Computed values

Formula	Space group	Functional	Volume [Å³ per atom]
Cs4RbAuO2Se	P4/mmm	DFT (PBEsol)	35.0